cesium heptafluorotungstate(VI) (CsWF7) in R3
functional: DFT-HSE06
calculated E_gap: 6.44 eV

LiCuMoO4 in I-4
functional: DFT-HSE06
calculated E_gap: 2.34 eV

Li2VCl4 in Imma
functional: r²SCAN+U+rVV10
calculated E_gap: 3.18 eV

lutetium tellurate (Lu2TeO6) in P-31c
functional: DFT-HSE06
calculated E_gap: 4.92 eV

BaSrPtH6 in C2221
functional: DD-r²SCANH with spin-orbit coupling
calculated E_gap: 2.59 eV

Ga2TeSe2 in Cc, without spin polarization
functional: DFT-PBE
calculated E_gap: 0.45 eV

Cs2MnFeCl6 in P-3m1
functional: r²SCAN+U+rVV10
calculated E_gap: 3.05 eV

Ca2AsBr in R-3m
functional: DFT-HSE06
calculated E_gap: 2.13 eV